Calculated properties

With DFT-LDA, we obtain for O substituting for P (site 3 of 3) in Ga4Al3P7 (R3) (1 in 21) (remark: doubtful: it includes the strain energy of another functional's geometry) a substitutional energy of -0.8 eV.
Calculations on Te substituting for Al in chalcopyrite CuAlSe2 (I-42d) (1 in 8) with DFT (PBEsol) yield a substitutional energy of 3.5 eV.
With DFT (PBEsol), we obtain for the Re<sub>Si</sub> defect in zinc orthosilicate-II (1 in 4) a substitutional energy of 7.7 eV.
Calculations on the Pb<sub>V</sub> defect in body-centered cubic vanadium metal (1 in 54) with HSE06 hybrid DFT (remark: doubtful) yield a substitutional energy of -1.0 eV.
Calculations on the P<sub>Se</sub> defect (site 2 of 6) in monoclinic As3 Bi1 Se6 (P2<sub>1</sub>/m) (1 in 24) with DFT-LDA (remark: doubtful: it includes the strain energy of another functional's geometry) yield a substitutional energy of 1.3 eV.
With r2SCAN meta-GGA, we obtain for the Fe<sub>Ni</sub> defect in tetragonal Ge1 Ni2 Pd2 Si1 (P4mm) (1 in 8) a substitutional energy of 1.3 eV.
Calculations on Nb substituting for V in VTe2H (R3m) (1 in 13) with rVV10 yield a substitutional energy of -0.8 eV.
Calculations on the Ru<sub>Cr</sub> defect in C15 NbCr<sub>2</sub> (1 in 16) with DFT (PBEsol) yield a substitutional energy of -0.1 eV.
Calculations on the Zr<sub>La</sub> defect in orthorhombic Au1 La2 Rh3 Sb4 (C222) (1 in 6) with r2SCAN meta-GGA yield a substitutional energy of 2.7 eV.
Calculations on the Sn<sub>Fe</sub> defect (site 1 of 2) in triclinic iron(III) chloride (FeCl<sub>3</sub>) (P1) (1 in 8) with r²SCAN+D3(BJ) (remark: doubtful: it includes the strain energy of another functional's geometry) yield a substitutional energy of 0.4 eV.
Calculations on C substituting for B (next to 4 Ru) in Ca2Ru3CoB4 (P-4m2) (1 in 16) with BEEF-vdW (remark: doubtful: it includes the strain energy of another functional's geometry) yield a substitutional energy of 0.7 eV.
Calculations on the Sn<sub>Bi</sub> defect (5-fold site) in orthorhombic Ba2 Bi3 Pd4 Sr1 (C222) (1 in 9) with DFT (PBEsol) yield a substitutional energy of -0.3 eV.
Calculations on the Ta<sub>Sc</sub> defect in hexagonal Pt2 Sc1 Zn3 (P6/mmm) (1 in 6) with PET-OMat-S (machine-learned potential) yield a substitutional energy of 1.9 eV.
With DFT (PBEsol), we obtain for Sn substituting for Al (site 1 of 3) in Ga5Al3As7Sb (Pm) (1 in 6) (remark: doubtful) a substitutional energy of 1.3 eV.
With PET-OMat-S (machine-learned potential), we obtain for the In<sub>Ge</sub> defect (site 4 of 4) in triclinic C1 Ge4 (P-1) (1 in 24) a substitutional energy of 1.0 eV.
With rev-vdW-DF2, we obtain for Cu substituting for Ni in BaNi2Al9 (P6/mmm) (1 in 4) (remark: doubtful: it includes the strain energy of another functional's geometry) a substitutional energy of 1.6 eV.